First-principles data

Co5CrO12 (space group P-1) by r²SCAN+U+rVV10 => elastic stiffness C24 0.2 GPa, elastic stiffness C25 5.7 GPa, elastic stiffness C26 -9.6 GPa, elastic stiffness C34 0.0 GPa, elastic stiffness C35 0.0 GPa, elastic stiffness C36 -1.6 GPa
Ca2IrSi2 (space group C2/m, no. 12) by r²SCAN => N(E_F) 0.35 per eV per atom